Calculated properties

| Compound | System | Theory | Remark | ¹⁷O quadrupolar coupling constant C_Q [MHz] |
|---|---|---|---|---|
| amorphous In-Ga-O with In:Ga = 2:1 | O atom (bonded to 3 In and 1 Ga; to 2 In and 1 Ga without the defect; 2.34 Å from the defect) at an O vacancy with one H 4.3 Å away (charge -1; as H on metal; the missing O was bonded to 2 In and 1 Ga; the metals nearest to the vacant site are In at 1.8 Å, In at 2.0 Å, In at 2.2 Å, In at 2.3 Å and In at 3.8 Å) | HSE06 on r2SCAN geometries | such values missed their lab check; a learned potential made the glass; it may ionize in a larger cell; metals trap two of the electrons, and in HSE06 such forms are almost never as stable as charge +1; the sign means little, as η is near 1 | -2.89 |